Computed values

At the MS-B86bl level, the (110) face of In₅S₇ (No. 12) (7.2 Å thick film) (remark: doubtful: it includes the strain energy of another functional's geometry) shows a specific surface energy of 0.3 J/m2. According to DFT-HSE06, Ni substituting for Pd in BaPd2Al9 (P6/mmm) (1 in 4) has a density of states N(E) averaged over approximately EF ± 0.4 eV of 0.291 states/eV per atom.